Calculated properties

When S on W's site in WMoS4 [Cmm2] is calculated with r2SCAN+rVV10 with HSE06 band edges, the number of unpaired electrons in the 0 charge state is 0.00, the number of unpaired electrons in the -1 charge state is 1 and the number of unpaired electrons in the -2 charge state is 0.00.

When Co substituting for Hg in Hg2(AsO4)F [C2/c, No. 15] (site 8f at 0.15 0.39 0.84) is calculated with r2SCAN with HSE06 band edges, the number of unpaired electrons in the +1 charge state is 4 and the number of unpaired electrons in the 0 charge state is 3.

We ran r2SCAN with HSE06 band edges on W on Ta's site in TlTaS3 [Pnma] and found that its number of unpaired electrons in the +1 charge state is 0.00, its number of unpaired electrons in the 0 charge state is 1 and its number of unpaired electrons in the -1 charge state is 0.00.

We ran r2SCAN with HSE06 band edges on Ni substituting for Be in BeSiAsP [Cc, No. 9] and found that its number of unpaired electrons in the +1 charge state is 3, its number of unpaired electrons in the 0 charge state is 2 and its number of unpaired electrons in the -1 charge state is 1.

When N substituting for O in brannerite-type cadmium metavanadate (site 4i at 0.33 0 0.87) is calculated with r2SCAN with HSE06 band edges, the number of unpaired electrons in the +3 charge state is 0.00, the number of unpaired electrons in the +2 charge state is 1, the number of unpaired electrons in the +1 charge state is 0.00 and the number of unpaired electrons in the -1 charge state is 0.00.

When F substituting for O in silver selenite (Ag2SeO3) [P2_1/c, No. 14] (site 4e at 0.31 0.22 0.81) is calculated with r2SCAN with HSE06 band edges, the number of unpaired electrons in the +1 charge state is 0.00, the number of unpaired electrons in the 0 charge state is 1 and the number of unpaired electrons in the -1 charge state is 0.00.

We ran r2SCAN+rVV10 with HSE06 band edges on Te substituting for Sb in Ba4TiSb4 [P4_2/nmc, No. 137] and found that its number of unpaired electrons in the +1 charge state is 0.00 and its number of unpaired electrons in the 0 charge state is 1.

When As substituting for Se in CsSnSe3 [P-1, No. 2] (site 2i at 0.19 0.62 0.61) is calculated with r2SCAN+rVV10 with HSE06 band edges, the number of unpaired electrons in the +1 charge state is 0.00, the number of unpaired electrons in the 0 charge state is 1 and the number of unpaired electrons in the -1 charge state is 0.00.